Computed values

Calculations on an ultrathin sheet of HfPt3S3Te3Se2 with CHGNet 0.3.0 (machine-learned potential) yield an enthalpy of mixing from the two-dimensional end members HfPt3S3Se5 and HfPt3S3Te5 of the same structure type of -18.52 meV per atom.